Compound & Space group & System & Functional & CBM depth below vacuum [eV] \\
\hline
CuSr2O2Br & R-3m & (11-20) surface, 4.0-Å-thick slab & DFT-HSE06 & 1.43 \\